DFT results

Calculations on ordered W0.25Mo0.75S2 (space group Pmm2) with r2SCAN+D3(BJ)-ATM+SOC yield a hole mass (harmonic mean over directions) of 0.667 m_e.

With DFT-PBE, we obtain for GeN6Si2Zn3 (space group P31m) (-0.8% axial strain in the [11-20] direction) a volume of 11.1 Å³ per atom.

Calculations on CGe2Mn2Y (space group P4/mmm) (shear strain of +1.5% between the [100] and [001] directions) with MACE-MPA-0 (machine-learned potential) yield an energy relative to the unstrained cell of 0.651 meV/atom and a shear stress of 0.976 GPa.

With DFT-PBEsol, we obtain for Lu2YSc3O9 (space group P3m1) (on the lattice of La2YSc3O9) a computed smallest direct gap of 3.627 eV.